Computed values

At the r²SCAN level, Al at the Rh(111)/α-quartz SiO₂(0001) coincidence interface with O-terminated SiO₂ (substituting at the Rh site of greatest compression, areal density one solute per 0.81 nm², 13:4 cell matching, rotation angle 13.9°, SiO₂ in-plane strains of -1.5% and -1.5%) (remark: not checked against measurements; an idealized interface, with no sites tried inside the SiO2; a lower, rearranged form isn't counted) shows a solute binding energy relative to a substitutional site in bulk Rh, negative if bound of -1.38 eV.

According to r²SCAN, Si at the Σ7 (321)[-111] symmetric tilt grain boundary in fcc Rh (substituting for Rh 0.5 Å from the boundary plane, one solute atom per 0.81 nm²) (remark: this method missed its lab check) has a solute binding energy relative to a substitutional site in bulk Rh, negative if bound of -0.86 eV.

According to r²SCAN, P at the Rh/TiN coincidence phase boundary with (111) planes facing each other and Ti-terminated TiN (1.00 nm² of interface per solute atom, surface cell ratio 16:13, relative rotation 13.9°, residual TiN strain -0.4% / -0.4%) (remark: not checked against measurements; an idealized interface, with no sites tried inside the TiN) has a lowest segregation energy, referenced to a substitutional site in bulk Rh (negative values favour segregation) of -0.62 eV.

According to r²SCAN, cobalt at the coincidence-lattice interface of rhodium (111) with the tantalum-terminated (0001) face of WC-type TaN (substituting at the Rh site of greatest compression, areal density one solute per 1.00 nm², 16:13 cell matching, rotation angle 13.9°, TaN in-plane strains of 1.5% and 1.5%) (remark: not checked against measurements; an idealized interface, with no sites tried inside the TaN) has a solute binding energy relative to a substitutional site in bulk Rh, negative if bound of -0.03 eV.